Calculated properties

Task: estimate the r2SCAN result for SrCa2Sb2 [P-3m1].
Answer: hole mass (harmonic mean over directions) 0.499 m_e

Q: What does r2SCAN+SOC give for BaZrAs2 [P6_3/mmc]?
A: The volume is 27 Å³/atom.